DFT results

Within r²SCAN+rVV10, a coherent, periodic (110) multilayer of perovskite-phase SrTiO3 and LaAlO3 (period of 3 + 1 cation planes, relaxed to zero stress) (remark: not checked against measurements) is found to have an energy of formation from the perovskites, 0.75 SrTiO3 + 0.25 LaAlO3 of 38.3 meV per formula unit.
Within r²SCAN+rVV10, perovskite (SrTiO3)_4 containing 1 Sr-site La and 1 Ti-site Al (most stable configuration found, fully relaxed cell) (remark: not checked against measurements) is found to have an energy of formation from the perovskites, 0.75 SrTiO3 + 0.25 LaAlO3 of 36.7 meV per formula unit.
Within LDA, perovskite SrTiO3 with 2 La for Sr and 2 Al for Ti in 8 formula units (one quasi-random cell, stress-free) (remark: not checked against measurements) is found to have an energy of formation from the perovskites, 0.75 SrTiO3 + 0.25 LaAlO3 of 25.3 meV per formula unit.